First-principles data

Within TPSS, neutral platinum on the aluminum site in tetragonal AlPdPt6 in No. 123 (32 atoms per supercell) is found to have a density of states within about 0.4 eV of the Fermi energy of 1.040 states/eV per atom.

rhombohedral GaIn7Se8 in No. 160 was studied in rVV10, where its arithmetic mean of the Voigt and Reuss shear moduli equals 14.19 GPa, its Young's modulus (Voigt–Reuss–Hill average) equals 36.50 GPa, its C11 equals 62.33 GPa, its C12 equals 20.50 GPa, its C13 equals 15.43 GPa and its C33 equals 38.09 GPa.

A (010) slab of monoclinic Bi2AsS2 in No. 12 (8.1 Å thick layer) was studied in r2SCAN+SOC (remark: doubtful: it includes the strain energy of another functional's geometry), where its surface energy γ equals 0.52 J/m2.

A neutral lithium vacancy (site 2 of 3) in rhombohedral Li5HF4 in No. 166 (relative to the pure elements, supercell of 40 atoms) was studied in r2SCAN+rVV10, where its defect formation energy equals 4.18 eV.

hexagonal Hg3Th in No. 194 was studied in v2-sregTM, where its density of states within about 0.4 eV of the Fermi energy equals 0.605 states/eV per atom.

Within HSE06, a (010) slab of monoclinic ZrCu2Na2S4 in No. 12 (7.4 Å thick layer) is found to have a theoretical band gap Eg of 2.39 eV.

trigonal CrMo2NbC2 in No. 156 was studied in HSE06 (remark: doubtful: the average over energy may be far from the value at the Fermi level itself, and can even change the other way), where its density of states within about 0.4 eV of the Fermi energy equals 0.377 states/eV per atom.

Within SevenNet-0 (machine-learned potential), a (10-10) slab of trigonal NbHg2F6 in No. 162 (4.3 Å thick layer) is found to have a surface energy γ of 0.13 J/m2.

hexagonal InV4C2Sb in No. 187 was studied in r2SCAN, where its V/N equals 13.5 Å3/atom.

hexagonal Co7Fe in No. 187 was studied in EAM (force field), where its C44 equals 59.21 GPa, its νH equals 0.350, its vL (polycrystal) equals 5.458 km s⁻¹, its S-wave velocity of the polycrystalline material equals 2.622 km s⁻¹ and its Debye temperature from elastic constants equals 392.7 K.

Within HLE17, lead substituting for gallium in tetragonal GaAg2ScS4 in No. 82 (sublattice concentration 1/5) is found to have a total spin moment per cell of 0.995 μB and a largest single-site spin moment (m_max) of 0.127 μB.

cubic Sn2Ir in No. 225 was studied in rev-vdW-DF2, where its density of states within about 0.4 eV of the Fermi energy equals 0.452 states/eV per atom.

A (110)-oriented film of AlAu2Ti (ca. 9 Å thick, outermost aluminum exchanged for gallium) was studied in PBEsol, where its magnetic moment equals 0.25 Bohr magnetons per atom.

Within PET-MAD-S 1.6+D3(BJ) (machine-learned potential), tetragonal Ag2MgSiTe4 in No. 121 is found to have a C44 of 21.33 GPa, a νH of 0.365, a vL (polycrystal) of 3.507 km s⁻¹, a S-wave velocity of the polycrystalline material of 1.616 km s⁻¹ and a Debye temperature from elastic constants of 173.2 K.

Within r2SCAN+D3(BJ), a 2D form of rhombohedral HfNa2I6 in No. 148 (thickness 1 layer) is found to have a formation energy of -1.44 eV atom⁻¹.

Antimony substituting for tellurium (site 3 of 4) in trigonal ZnCd2SeTe2 in No. 156 (sublattice concentration 1/16) was studied in HSE06 (remark: doubtful), where its total spin moment per cell equals 0.000 μB and its largest single-site spin moment (m_max) equals 0.000 μB.

A (101) slab of tetragonal CuUSb2 in No. 129 (3.9 Å thick layer) was studied in r2SCAN (remark: doubtful: the cell isn't fully relaxed), where its WF equals 4.43 eV.

Neutral oxygen at an interstitial site in tetragonal GaAuTe2 in No. 122 (relative to the pure elements, supercell of 32 atoms) was studied in PBEsol, where its defect formation energy equals -0.96 eV.

Within PBEsol, a (11-20) slab of trigonal GaBN2 in No. 156 (7.2 Å thick layer) is found to have an ionization potential of 5.27 eV.

Within rVV10, a 2D form of monoclinic ZrSnBr6 in No. 12 (thickness 1 layer) is found to have a hole eff. mass (directional harmonic avg.) of 0.312 m₀.

Within PBEsol, a neutral chlorine vacancy (2-fold site) in tetragonal MnKCl3 in No. 140 (30 atoms per supercell) is found to have a mean radial displacement of the defect's first coordination shell (positive outward) of 0.241 angstrom and a largest displacement magnitude among host-lattice atoms of 0.241 angstrom.

Pt4BiSb3Se4 in Cm was studied in BEEF-vdW, where its E_mix (ref. PtSbSe and PtBiSe, both Pmn21) equals -1.631 meV/atom.

A (11-20)-oriented film of InCdPSe (slab thickness of about 8 Å, indexed in the ordered cell, P atoms nearest the surface replaced with Sb) was studied in HSE06, where its ionization potential equals 5.51 eV.

Au substituting for Mg (site 1 of 3) in Mg3ZnO4 in Cm (1 in 12) was studied in r2SCAN, where its substitution energy equals 7.69 eV.

Within r2SCAN+D3(BJ), Ti substituting for Sn in Sn6SiO8 in I-4m2 (1 in 12) (remark: doubtful: the moment doesn't fit the electron count, so bands are partly filled on this k-mesh) is found to have a total spin moment per cell of 1.333 μB and a largest single-site spin moment (m_max) of 0.562 μB.

Within MACE-MPA-0+D3(BJ) (machine-learned potential), yttrium substituting for magnesium in chalcopyrite MgSiP2 in No. 122 (sublattice concentration 1/10) is found to have a substitution energy of -0.54 eV.

Within HISS+SOC, a (110)-oriented film of CuAuYMg (ca. 7 Å thick, outermost gold exchanged for silver) (remark: doubtful) is found to have a density of states within about 0.2 eV of the Fermi energy of 0.431 states/eV per atom.

Within PBEsol, the (101) surface of UBi2 in P4/nmm (7.9 Å film) (remark: not the ground state; doubtful) is found to have a surface energy γ of 0.89 J/m2.

Within MN15, a neutral Zn vacancy (site 5 of 5) in MgZn5S5Se in P3m1 (36-atom cell) (remark: doubtful: the moment doesn't fit the electron count, so bands are partly filled on this k-mesh) is found to have a theoretical largest spacing between adjacent energy levels near the Fermi level of 2.861 eV, a theoretical energy gap between occupied and unoccupied states of 0.000 eV, a total spin moment per cell of 1 μB and a largest single-site spin moment (m_max) of 0.430 μB.

Within PBEsol, monoclinic VZrS4 in No. 7 is found to have a lowest optical phonon frequency at Γ (imaginary shown as negative) of 71.46 1/cm.

Within LDA, a (010)-oriented film of Cu5Pd6Ta (~12 Å slab cut parallel to {110} of the tetragonal parent structure, with Au occupying the outermost Cu sites) is found to have a WF of 5.28 eV.

Within PBEsol, a (110) slab of cubic BiNiZr in No. 216 (11.0 Å thick layer) is found to have a density of states within about 0.2 eV of the Fermi energy of 0.535 states/eV per atom.